Crystal & Case & Theory & Result \\
\hline
first transition state in the aqueous oxidation of the Ge-Si bond of Ge(OH)$_3$-SiH$_3$ (a cluster model of SiGe) by H$_2$SO$_5$ & 3 further explicit waters, etchant at 1 mol/L, its parts already together, multistep oxidation; at this point: Si-O forms, Ge-Si breaks and 2 H transfers & ωB97M-V/SMD//B3LYP-D4 & Ge-Si Wiberg bond order (bond to the leaving group) 0.81; intrinsic atomic orbital charge on the central Ge 1.28 e; intrinsic atomic orbital charge on the leaving Si 0.57 e \\
first saddle point along the Ge–Si bond-breaking path for Ge(SiH$_3$)(OH)$_2$-SiH$_3$ (SiGe cluster model) + H2O in the aqueous phase & 6 further explicit waters, in pure water, direct path with no adduct; at this point: Ge-O forms, Ge-Si breaks and H transfer & ωB97M-V/SMD//B3LYP-D4 & Ge-Si Wiberg bond order (bond to the leaving group) 0.16; intrinsic atomic orbital charge on the central Ge 1.26 e; intrinsic atomic orbital charge on the leaving Si -0.28 e; Ge-O Wiberg bond order (forming bond) 0.65 \\
the first intermediate in the aqueous oxidation of the Ge-Si bond of GeH(OH)2-SiH3 (a cluster model of SiGe) by H2O2 with HCl & 3 further explicit waters, etchant at 1 mol/L, its parts already together, multistep oxidation; at this point: with the bond whole & ωB97M-V/SMD//B3LYP-D4 & Ge-Si Wiberg bond order (bond to the leaving group) 0.45; intrinsic atomic orbital charge on the central Ge 0.67 e; intrinsic atomic orbital charge on the leaving Si 0.81 e \\
transition state in the aqueous oxidation of the Ge-Si bond of GeH(SiH3)2-SiH3 (a cluster model of SiGe) by H2O2 with HCl & 3 further explicit waters, etchant at 1 mol/L, its parts already together, one-step oxidation; at this point: Ge-O forms, Si-O forms, Ge-Si breaks, O-O breaks and 2 H transfers & ωB97M-V/SMD//B3LYP-D4 & Ge-Si Wiberg bond order (bond to the leaving group) 0.71; intrinsic atomic orbital charge on the central Ge -0.15 e; intrinsic atomic orbital charge on the leaving Si 0.67 e; Ge-O Wiberg bond order (forming bond) 0.15 \\
first intermediate on the OH⁻ route, with N(CH$_3$)$_4$⁺, for aqueous cleavage of the Ge–Si bond of GeH(OH)$_2$–SiH$_3$ (cluster model of SiGe) & 3 further explicit waters, etchant at 1 mol/L, its parts already together, associative path; at this point: adduct & ωB97M-V/SMD//B3LYP-D4 & Ge-Si Wiberg bond order (bond to the leaving group) 0.93; intrinsic atomic orbital charge on the central Ge 1.01 e; intrinsic atomic orbital charge on the leaving Si 0.37 e \\
Ge(OH)$_3$-SiH$_3$ (SiGe cluster model), second transition state of Ge-Si bond cleavage by OH⁻ with N(CH$_3$)$_4$⁺ in aqueous solution & 3 further explicit waters, etchant at 1 mol/L, its parts already together, associative path; at this point: Ge-Si breaks & ωB97M-V/SMD//B3LYP-D4 & Ge-Si Wiberg bond order (bond to the leaving group) 0.09; intrinsic atomic orbital charge on the central Ge 1.74 e; intrinsic atomic orbital charge on the leaving Si -0.32 e \\